We ran harmonic transition-state theory on optB88-vdW//rev-vdW-DF2 on HCOOH* → COOH* + H* on Ru(0001) with 1.3 1,5-cyclooctadiene molecules per nm² preadsorbed (1.59 nm² cell, cod: 1,5-cyclooctadiene) (remark: the same calculation in rev-vdW-DF2 missed its lab check on clean surfaces' barriers; any barrier to entering the layer is left out) and found that its log10 γ (reaction probability per gas-phase collision with the surface, no blocking by the layer, 300 °C) is -0.5.